{"formula": "BaSr3O4", "sg": "Pm-3m", "case": "(001) biaxial strain, ε = +1%", "xc": "HISS", "lowest optical phonon frequency at Γ (imaginary shown as negative) [cm⁻¹]": 91.74}
{"formula": "KTe", "sg": "Pbam", "xc": "r²SCAN", "lowest optical phonon frequency at Γ (imaginary shown as negative) [cm⁻¹]": 28.56}
{"formula": "Cs2SiCl6", "sg": "Fm-3m", "xc": "r²SCAN", "lowest optical phonon frequency at Γ (imaginary shown as negative) [cm⁻¹]": 55.28, "isotropic average of the lattice thermal conductivity tensor at 300 K [W/m·K]": 0.895, "κl,avg (300 K, no isotope scattering) [W/m·K]": 0.905}
{"formula": "Ta4Mn", "sg": "I4/m", "xc": "HSE06", "lowest optical phonon frequency at Γ (imaginary shown as negative) [cm⁻¹]": 116.8}
{"formula": "Al4Sb3As", "sg": "R-3m", "case": "under 3 GPa pressure", "xc": "r²SCAN", "lowest optical phonon frequency at Γ (imaginary shown as negative) [cm⁻¹]": 63.84}
{"formula": "SrCaI4", "sg": "P2/m", "case": "(100) plane strained biaxially by +2%, remaining dimensions unchanged", "xc": "rev-vdW-DF2", "lowest optical phonon frequency at Γ (imaginary shown as negative) [cm⁻¹]": 33.42}
{"formula": "Ni2P", "sg": "I4/mcm", "case": "at 8 GPa", "xc": "PBEsol", "lowest optical phonon frequency at Γ (imaginary shown as negative) [cm⁻¹]": 54.11}
{"formula": "In2TeSe", "sg": "Cm", "case": "uniaxially strained by +3% along [010], zero transverse strain", "xc": "HSE06+D3", "lowest optical phonon frequency at Γ (imaginary shown as negative) [cm⁻¹]": 61.15}
{"formula": "potassium hexafluoroarsenate", "sg": "R-3", "case": "uniaxially strained by +3% along [0001], zero transverse strain", "xc": "r²SCAN", "lowest optical phonon frequency at Γ (imaginary shown as negative) [cm⁻¹]": 62.62, "average high-frequency dielectric constant": 1.938, "mean long-wavelength refractive index": 1.392, "birefringence Δn (ne − no)": 0.009}
{"formula": "stannite-type Cu2HgSiTe4", "case": "(110) biaxial strain, ε = +3%", "xc": "r²SCAN", "lowest optical phonon frequency at Γ (imaginary shown as negative) [cm⁻¹]": 34.06}
{"formula": "BaPtZnIn", "sg": "R3m", "case": "+1.5% uniaxial deformation along [0001]", "xc": "r²SCAN", "lowest optical phonon frequency at Γ (imaginary shown as negative) [cm⁻¹]": 58.30}
{"formula": "Zr2Ti2GeSi", "sg": "P4mm", "case": "(001) biaxial strain, ε = +1%", "xc": "r²SCAN", "lowest optical phonon frequency at Γ (imaginary shown as negative) [cm⁻¹]": 129.4}
{"formula": "Ag2B2TeS2Se", "sg": "C2", "xc": "r²SCAN", "lowest optical phonon frequency at Γ (imaginary shown as negative) [cm⁻¹]": 46.70, "average high-frequency dielectric constant": 8.641, "mean long-wavelength refractive index": 2.940}
{"formula": "layered LiMoO2", "sg": "R-3m", "xc": "HSE06", "lowest optical phonon frequency at Γ (imaginary shown as negative) [cm⁻¹]": 256.7}
{"formula": "Ag4Si", "sg": "Im-3m", "xc": "PET-MAD-S 1.6 (machine-learned potential)", "lowest optical phonon frequency at Γ (imaginary shown as negative) [cm⁻¹]": -33.84}
{"formula": "2H-vanadium disulfide", "xc": "LDA", "remark": "doubtful", "lowest optical phonon frequency at Γ (imaginary shown as negative) [cm⁻¹]": 26.37}